OH-terminated m-ZrO2(-111) (4.5 bridging OH nm⁻²), C atom (bonded to 3 H and N; one of 6 alike) of intact adsorbed SiH(NMe2)3, coverage 0.75 per nm² by r2SCAN+rVV10 (remark: a bond of the surface opens) => smallest bonded C–H distance 1.09 Å, longest C–H bond 1.10 Å, bonded C–N distance 1.49 Å, height z (z = 0 at the top heavy atom of the adsorbate-free surface) 2.0 Å